Simulation summary

r2SCAN ΔSCF run on cubic indium(III) phosphide (F-43m), Si_In-N_P associate, charge +1, atom: N with 1 Si at 1.79 Å and 3 In at 2.39 Å, part of the defect (remark: such values missed their lab check; one k-point can split like atoms by about 0.3 eV) finished: N 1s XPS chemical shift vs. N on the P site (q = 0) = 0.71 eV, initial-state N 1s binding-energy shift with respect to the N_P defect with charge 0 = 0.54 eV, final-state contribution to the N 1s core-level shift relative to N on the P site in charge state 0 = 0.17 eV
HSE06 run on m-hafnia, Zr_Hf-Sr_Hf associate, charge -1, spin 1/2, about C1 symmetry, nucleus: Hf with 7 O at 2.03 to 2.28 Å, 3.89 Å from the atom with the most spin (remark: the isotropic part lacks core polarization) finished: ¹⁷⁷Hf isotropic hyperfine parameter a_iso = 7.66 MHz, dipolar ¹⁷⁷Hf hyperfine coupling constant T (A∥ = a_iso + 2T) = 3.33 MHz
HSE06 run on HfSiO4 (I41/amd), Fe on Hf's site, charge -2, spin 2, about D2d symmetry, nucleus: O with 1 Si at 1.60 Å, 1 Hf at 2.15 Å and 1 Fe at 2.16 Å, 2.16 Å from the atom with the most spin, mean of 4 alike finished: principal component of A(¹⁷O) with the smallest absolute value = -9.21 MHz, oxygen-17 hyperfine interaction tensor eigenvalue with the middle absolute value = -9.55 MHz, largest-magnitude principal value of the ¹⁷O hyperfine tensor = -13.8 MHz, core spin-polarisation contribution to A_iso(¹⁷O) = 0.44 MHz
HSE06 ΔSCF on r2SCAN geometries run on a-InGaZnO (In:Ga:Zn = 2:1:1), O atom (neighbours Ga at 1.83 Å (which has 4 O), Zn at 1.93 Å (5 O), In at 2.25 Å (6 O)), quenched structure 8, no defects (remark: not checked against measurements; a learned potential made the glass) finished: O 1s core-level binding energy shift relative to the O average in the defect-free film = -0.34 eV
LC-ωPBE-D3(BJ)/SMD//B3LYP-D4 run on HF-mediated Si–N bond breaking with H3O⁺ participation in the Si(NH2)3-NHSiF3 cluster model of SiN_x in aqueous media, 3 additional explicit water molecules, 1 M preassociated etchant, associative pathway (remark: this method missed its lab check) finished: G_rel of the reactant complex (RC) at 25 °C, with the infinitely separated reactants set to zero = -33.6 kJ mol⁻¹, ΔG of the first intermediate (adduct) vs. separated reactants at 25 °C = -63.2 kJ mol⁻¹, Gibbs free energy of the second intermediate (adduct) relative to the separated reactants at 25 °C = -108.0 kJ mol⁻¹, relative Gibbs energy of the third transition state (Si-O bond formation, 25 °C, separated reactants = 0) = -83.1 kJ mol⁻¹, relative free energy ΔG of the adduct INT3 at 25 °C with the separated reactants as reference = -99.6 kJ mol⁻¹, free energy of TS4 (4 hydrogen transfers) relative to the isolated reactants at 25 °C = -93.1 kJ mol⁻¹
RPBE run on •Si≡Si3 defect near the HfO2/Si(001) interface, 0.7 Å into the Si from interface 2, the lower (001) face of Si against HfO2, total charge 0, reaction: Si-H + HF → Si-F + H2 (remark: one path at one site in one model; not checked against measurements) finished: reactant-state energy measured from the neutral passivated site and a gas-phase HF molecule at infinite separation = -0.09 eV, ETS − [E(neutral passivated site) + E(HF, gas)] = 1.38 eV, final-state energy relative to the isolated neutral passivated site and gas-phase HF = -0.72 eV, asymptotic reaction energy (separated reactants to separated products) = -1.07 eV
LAK with a full core hole on r2SCAN geometries run on amorphous GaZnO_x (Ga/Zn = 2/1), O atom (of a hydroxyl; neighbours Zn at 1.89 Å (which has 4 O), Zn at 1.89 Å (4 O); H at 0.992 Å; 0.99 Å from the defect) at interstitial H (charge +1; as a hydroxyl; nearest metals Zn at 2.3 Å, Ga at 2.4 Å, Zn at 2.5 Å, Ga at 2.7 Å and Ga at 3.2 Å) (remark: such values missed their lab check; a learned potential made the glass; includes a lasting rearrangement of the glass) finished: chemical shift of the O K absorption edge onset vs. the same atom with the defect absent = 0.92 eV, shift in the center of gravity of the O K-edge absorption relative to the same atom without the defect = 0.96 eV
r2SCAN on HSE06 geometries run on monoclinic zirconium dioxide (P21/c), F_i-Ti_Zr associate, charge -2, spin 1/2, about C1 symmetry, nucleus: Zr with 7 O at 2.08 to 2.25 Å, 3.39 Å from the atom with the most spin (remark: not checked against measurements) finished: ⁹¹Zr nuclear quadrupole coupling constant (NQCC) = -23.7 MHz